Ge2Bi2S5 in P3m1, 21% unlike-species pairs, P3m1 ordering | LAK (remark: doubtful: it includes the strain energy of another functional's geometry) | energy relative to the P-3m1 ordering with 29% unlike pairs 71.95 meV atom⁻¹